First-principles data

HSE06 on r²SCAN geometries run on chlorine-doped Ga2O3 in the α (R-3c) phase (Cl on 2.08% of O sites, 1.3×10²¹ Cl atoms per cm³), periodic dopants in the neutral charge state, lattice vectors of the r2SCAN-relaxed undoped host, spin-orbit effects omitted (remark: not checked against measurements) finished: Fermi level position above the conduction band edge of the undoped host in the rigid-band approximation (RBA) at the same electron count = 1.294 eV, Fermi-level DOS of the undoped crystal in the rigid-band approximation (RBA) at the same electron density n = 1.9e+21 per eV per cm³
TASK on r²SCAN geometries run on ZnSe (F-43m) with a substitutional aluminum concentration of 1.4×10²¹ cm⁻³ (6.25% of the zinc sublattice), periodic dopants in the neutral charge state, lattice vectors of the r2SCAN-relaxed undoped host, spin-orbit effects omitted (remark: not checked against measurements; the sampled k-points may miss some valleys) finished: Fermi energy measured from the bottom of the conduction band in the dopant-free host with as many added electrons and a uniform neutralizing background = 1.226 eV
r²SCAN run on ZnO (P63mc) with Ge on 2.08% of the Zn sites (8.8×10²⁰ cm⁻³), periodic array of neutral dopants, at the undoped r2SCAN lattice, site symmetry 3m, no spin-orbit coupling (remark: not checked against measurements; the Fermi level is uncertain) finished: ε_F − ε_c = 1.472 eV
TASK on r²SCAN geometries run on Ce_Zn-doped MgZnO2 (Pmc21) at 6.25% site fraction, 1.3×10²¹ Ce/cm³, neutral dopants arranged periodically in an ordered alloy, fixed undoped r2SCAN cell, without spin-orbit interaction (remark: not checked against measurements) finished: ε_F − ε_c = 0.935 eV
r²SCAN run on cerium-doped Ga2O3 in the α (R-3c) phase (Ce on 3.12% of Ga sites, 1.3×10²¹ Ce atoms per cm³), periodic dopants in the neutral charge state, lattice vectors of the r2SCAN-relaxed undoped host, spin-orbit effects omitted (remark: not checked against measurements; dopant states pin the Fermi level, so the carrier count is an estimate) finished: ε_F − ε_c = 0.533 eV
r²SCAN run on rutile GeO2 (P42/mnm) with a 1.04% H fraction on the O sublattice (7.5×10²⁰ cm⁻³), periodic dopants in the neutral charge state, lattice vectors of the r2SCAN-relaxed undoped host, spin-orbit effects omitted (remark: not checked against measurements) finished: Fermi level position above the conduction band edge of the undoped host in the rigid-band approximation (RBA) at the same electron count = 0.896 eV, Fermi-level DOS of the undoped crystal in the rigid-band approximation (RBA) at the same electron density n = 1.5e+21 per eV per cm³
HSE06 on r²SCAN geometries run on α-Ga2O3 (R-3c) with Si on 6.25% of the Ga sites (2.6×10²¹ cm⁻³), periodic array of neutral dopants, at the undoped r2SCAN lattice, no spin-orbit coupling (remark: not checked against measurements) finished: Fermi energy measured from the bottom of the conduction band in the dopant-free host with as many added electrons and a uniform neutralizing background = 1.926 eV
r²SCAN run on Sb-substituted diamond (Fd-3m, Sb/(Sb+C) = 0.781%, Sb content 1.4×10²¹ cm⁻³), periodic dopants in the neutral charge state, lattice vectors of the r2SCAN-relaxed undoped host, spin-orbit effects omitted (remark: not checked against measurements) finished: ε_F − ε_c = 0.260 eV
r²SCAN run on Hf_Mg-doped MgZnO2 (Pmc21) at 6.25% site fraction, 1.3×10²¹ Hf/cm³, neutral dopants arranged periodically in an ordered alloy, fixed undoped r2SCAN cell, without spin-orbit interaction (remark: not checked against measurements) finished: Fermi level position above the conduction band edge of the undoped host in the rigid-band approximation (RBA) at the same electron count = 1.563 eV, Fermi-level DOS of the undoped crystal in the rigid-band approximation (RBA) at the same electron density n = 3.4e+21 per eV per cm³
LAK on r²SCAN geometries run on wurtzite CdS (P6₃mc) in which 2.78% of the Cd sites hold Ga, a dopant density of 5.5×10²⁰ cm⁻³, neutral dopants in a periodic supercell, lattice constants fixed at the undoped r2SCAN+rVV10 values, without SOC (remark: not checked against measurements) finished: Fermi level position above the conduction band edge of the undoped host in the rigid-band approximation (RBA) at the same electron count = 0.887 eV, Fermi-level DOS of the undoped crystal in the rigid-band approximation (RBA) at the same electron density n = 1.3e+21 per eV per cm³
r²SCAN run on bulk ZnSe (F-43m) in which 1.56% of the zinc sites are occupied by aluminum (impurity density 3.4×10²⁰ cm⁻³), periodic dopants in the neutral charge state, lattice vectors of the r2SCAN-relaxed undoped host, spin-orbit effects omitted (remark: not checked against measurements) finished: ε_F − ε_c = 0.870 eV
HSE06 on r²SCAN geometries run on bulk AlP (F-43m) in which 3.12% of the phosphorus sites are occupied by selenium (impurity density 7.6×10²⁰ cm⁻³), periodic dopants in the neutral charge state, lattice vectors of the r2SCAN-relaxed undoped host, spin-orbit effects omitted (remark: not checked against measurements) finished: ε_F − ε_c = 0.343 eV